## PbPdS [#29]
DFT (r2SCAN) results
ρ: 9.194 g/cc
average nearest-neighbor distance ⟨dNN⟩: 2.533 angstrom
a-axis length: 6.339 angstrom
b-axis lattice constant: 6.194 angstrom
lattice parameter c: 6.360 angstrom
Pb-site bond length averaged over the 4 nearest neighbours: 2.742 angstrom

## WNbZr2N4 [#12]
DFT (r2SCAN) results
ρ: 9.560 g/cc
average nearest-neighbor distance ⟨dNN⟩: 2.209 angstrom
a-axis length: 10.40 angstrom
b-axis lattice constant: 3.164 angstrom
lattice parameter c: 5.536 angstrom
angle between the a and c axes of the conventional cell: 100.6 deg

## Zn5NiSc6 [#71]
DFT (r2SCAN) results
ρ: 5.038 g/cc
average nearest-neighbor distance ⟨dNN⟩: 2.817 angstrom
a-axis length: 4.670 angstrom
b-axis lattice constant: 6.616 angstrom
lattice parameter c: 13.98 angstrom
Ni-site bond length averaged over the 8 nearest neighbours: 2.799 angstrom

## lithium uranate [#65]
DFT (r2SCAN) results
ρ: 5.863 g/cc
average nearest-neighbor distance ⟨dNN⟩: 2.027 angstrom
b-axis lattice constant: 8.385 angstrom
lattice parameter c: 3.489 angstrom
Li-site bond length averaged over the 6 nearest neighbours: 2.254 angstrom

## CdHg3S4 [P-43m], -3% biaxial strain in the (110) plane
DFT (r2SCAN) results
ρ: 6.925 g/cc
average nearest-neighbor distance ⟨dNN⟩: 2.531 angstrom
minimum first-shell distance around Hg: 2.531 angstrom
longest Hg–neighbour distance in the first coordination sphere: 2.572 angstrom
out-of-plane strain ε⊥ for the (110) orientation: 3.291 %

## Ta2Lu3N5O2 [#139]
DFT (r2SCAN) results
ρ: 10.51 g/cc
average nearest-neighbor distance ⟨dNN⟩: 2.099 angstrom
a-axis length: 4.014 angstrom
lattice parameter c: 19.39 angstrom
average distance from the Lu site to its first coordination shell: 2.653 angstrom

## Al2Mo5C3 [#166]
DFT (r2SCAN) results
ρ: 7.427 g/cc
average nearest-neighbor distance ⟨dNN⟩: 2.242 angstrom
a-axis length: 3.033 angstrom
lattice parameter c: 47.97 angstrom
average distance from the Mo site to its first coordination shell: 2.130 angstrom

## Li3Ag5 [#123]
DFT (r2SCAN) results
ρ: 6.644 g/cc
average nearest-neighbor distance ⟨dNN⟩: 2.831 angstrom
a-axis length: 2.896 angstrom
lattice parameter c: 16.69 angstrom
average distance from the Li site to its first coordination shell: 3.004 angstrom

## Nb2BiScBa2O9 [#65]
DFT (r2SCAN) results
ρ: 6.839 g/cc
average nearest-neighbor distance ⟨dNN⟩: 2.171 angstrom
a-axis length: 5.748 angstrom
b-axis lattice constant: 17.70 angstrom
lattice parameter c: 4.098 angstrom
Nb-site bond length averaged over the 6 nearest neighbours: 2.021 angstrom

## MnIrCoSn [F-43m]
DFT (r2SCAN) results
ρ: 12.05 g/cc
average nearest-neighbor distance ⟨dNN⟩: 2.669 angstrom
a-axis length: 6.164 angstrom
Sn-site bond length averaged over the 8 nearest neighbours: 2.669 angstrom

## Ti2TaAl [P4/mmm]
DFT (r2SCAN) results
ρ: 7.452 g/cc
average nearest-neighbor distance ⟨dNN⟩: 2.797 angstrom
a-axis length: 3.293 angstrom
lattice parameter c: 6.240 angstrom
Ta-site bond length averaged over the 14 nearest neighbours: 2.981 angstrom

## Au2SiSe3 [Cmc21]
DFT (r2SCAN) results
ρ: 6.807 g/cc
average nearest-neighbor distance ⟨dNN⟩: 2.341 angstrom
a-axis length: 12.70 angstrom
b-axis lattice constant: 8.229 angstrom
lattice parameter c: 6.152 angstrom
Au-site bond length averaged over the 4 nearest neighbours: 2.764 angstrom